Computed values

Calculations on MoCl5(ads) on CO-precovered Mo(321) with a CO areal density of 7.2 × 10^14 cm⁻² (1.11 nm² cell) with RPBE//rev-vdW-DF2 (remark: the same calculation in rev-vdW-DF2 missed its lab check on clean surfaces; the layer rearranges into a higher form than its reference, and a lower one may exist; it may split as it lands; an adsorbed state may be short-lived) yield a shift in adsorption energy vs. the clean surface (positive if weaker) of 2.80 eV.

Calculations on Si3H8 adsorbed on Si-terminated Mo3Si(110) precovered with 5.9 I per nm² (1.35 nm² cell) with optB88-vdW//rev-vdW-DF2 (remark: the same calculation in rev-vdW-DF2 missed its lab check on clean surfaces; it may split as it lands; it binds differently on the clean surface) yield a shift in adsorption energy vs. the clean surface (positive if weaker) of 1.45 eV.

Calculations on adsorbed MoCl5 on the Si-terminated tetragonal-phase MoSi2(112) slab with a preadsorbed CH3 coverage of 6.5 nm⁻² (1.24 nm² cell) with r2SCAN+rVV10//rev-vdW-DF2 (remark: the same calculation in rev-vdW-DF2 missed its lab check on clean surfaces; the surface itself rearranges; includes a transfer of charge that depends on the cell, and is probably overstated; it may split as it lands; an adsorbed state may be short-lived; the layer has a lower arrangement that the search missed; may include a further rebuilding of the surface; it binds differently on the clean surface) yield a shift in adsorption energy vs. the clean surface (positive if weaker) of 2.06 eV.

Calculations on Al-terminated RuAl(100) with 9.3 Al per nm² preadsorbed plus adsorbed atomic H (1.07 nm² cell) with optB88-vdW//rev-vdW-DF2 (remark: the same calculation in rev-vdW-DF2 missed its lab check on clean surfaces; the clean surface was searched harder than the layer) yield a shift in adsorption energy vs. the clean surface (positive if weaker) of 0.22 eV.

Calculations on CH2 on the hfac-covered Ir(111) surface (1.9 hfac nm⁻²) (1.61 nm² cell, hfac: hexafluoroacetylacetonate) with optB88-vdW//rev-vdW-DF2 (remark: the same calculation in rev-vdW-DF2 missed its lab check on clean surfaces; an adsorbed state may be short-lived; the clean surface's cell may differ in width) yield a shift in adsorption energy vs. the clean surface (positive if weaker) of -0.03 eV.

Calculations on NH2NH adsorbed on a Ru(10-15) slab already carrying 2.4 Me-amd per nm² (1.69 nm² cell, Me-amd: N,N'-dimethylacetamidinate) with optB88-vdW//rev-vdW-DF2 (remark: the same calculation in rev-vdW-DF2 missed its lab check on clean surfaces; the clean surface was searched harder than the layer; the clean surface's cell may differ in width) yield a shift in adsorption energy vs. the clean surface (positive if weaker) of 0.88 eV.

With RPBE//rev-vdW-DF2, we obtain for Rh(hfac)(CO)2 adsorbed on Rh(211) precovered with 1.1 hfac per nm² (1.78 nm² cell, hfac: hexafluoroacetylacetonate) (remark: the same calculation in rev-vdW-DF2 missed its lab check on clean surfaces; it binds differently on the clean surface) a shift in adsorption energy vs. the clean surface (positive if weaker) of 2.02 eV.

With rev-vdW-DF2, we obtain for SiH3CH3 adsorbed on the N(CH3)2-precovered Si-terminated NbSi2(10-12) surface (3.9 N(CH3)2/nm²) (1.53 nm² cell) (remark: this method missed its lab check on clean surfaces; an adsorbed state may be short-lived; it binds differently on the clean surface) a shift in adsorption energy vs. the clean surface (positive if weaker) of 0.55 eV.

Calculations on CoH(PF3)4 adsorbed on Si-terminated CoSi2(111) precovered with 6.1 Co per nm² (1.49 nm² cell) with optB88-vdW//rev-vdW-DF2 (remark: the same calculation in rev-vdW-DF2 missed its lab check on clean surfaces; an adsorbed state may be short-lived; it binds differently on the clean surface) yield a shift in adsorption energy vs. the clean surface (positive if weaker) of -0.49 eV.

With optB88-vdW//rev-vdW-DF2, we obtain for AlCl3 adsorbed on the mixed aluminum/cobalt-terminated (110) face of CoAl already covered with 3.3 PF3 species per square nanometer (0.91 nm² cell) (remark: the same calculation in rev-vdW-DF2 missed its lab check on clean surfaces; an adsorbed state may be short-lived; it may split as it lands) a shift in adsorption energy vs. the clean surface (positive if weaker) of 0.04 eV.

With r2SCAN+rVV10//rev-vdW-DF2, we obtain for Ni(CH2CHCH2)2 adsorbed on the mixed aluminum/nickel-terminated (110) face of NiAl already covered with 6.4 CH3 species per square nanometer (0.94 nm² cell) (remark: the same calculation in rev-vdW-DF2 missed its lab check on clean surfaces; it binds differently on the clean surface) a shift in adsorption energy vs. the clean surface (positive if weaker) of 0.49 eV.

Calculations on SiH2I2 adsorbed on a silicon-terminated TaSi2(10-12) slab precovered with 7.9 bromine atoms per nm² (1.53 nm² cell) with RPBE//rev-vdW-DF2 (remark: the same calculation in rev-vdW-DF2 missed its lab check on clean surfaces; the surface itself rearranges; an adsorbed state may be short-lived; it may split as it lands; the layer has a lower arrangement that the search missed; may include a further rebuilding of the surface; it binds differently on the clean surface) yield a shift in adsorption energy vs. the clean surface (positive if weaker) of 0.18 eV.

With RPBE//rev-vdW-DF2, we obtain for SiH3 on the Si-terminated tetragonal WSi2(112) surface at an initial O coverage of 12.9 atoms/nm² (1.24 nm² cell) (remark: the same calculation in rev-vdW-DF2 missed its lab check on clean surfaces; the surface itself rearranges; an adsorbed state may be short-lived; may include a further rebuilding of the surface) a shift in adsorption energy vs. the clean surface (positive if weaker) of 0.96 eV.

With r2SCAN+rVV10//rev-vdW-DF2, we obtain for Al(CH3)3 adsorbed on Al-terminated Al3Ti(110) precovered with 10.0 Cl per nm² (1.4 nm² cell) (remark: the same calculation in rev-vdW-DF2 missed its lab check on clean surfaces; the surface itself rearranges; an adsorbed state may be short-lived; the layer has a lower arrangement that the search missed; may include a further rebuilding of the surface; it binds differently on the clean surface) a shift in adsorption energy vs. the clean surface (positive if weaker) of 0.55 eV.

With RPBE//rev-vdW-DF2, we obtain for atomic I adsorbed on Co/Si-terminated CoSi(100) precovered with 1.3 iPr-amd per nm² (1.56 nm² cell, iPr-amd: N,N'-diisopropylacetamidinate) (remark: the same calculation in rev-vdW-DF2 missed its lab check on clean surfaces; the clean surface's cell may differ in width) a shift in adsorption energy vs. the clean surface (positive if weaker) of 0.27 eV.

With RPBE//rev-vdW-DF2, we obtain for SiH3CH3 adsorbed on Si-terminated C54-TiSi2(111) precovered with 4.4 CH3CH(CH3)O per nm² (1.36 nm² cell) (remark: the same calculation in rev-vdW-DF2 missed its lab check on clean surfaces; the surface itself rearranges; the layer rearranges into a lower form than its reference; an adsorbed state may be short-lived; the search may have missed a lower arrangement of the layer; it binds differently on the clean surface) a shift in adsorption energy vs. the clean surface (positive if weaker) of -0.08 eV.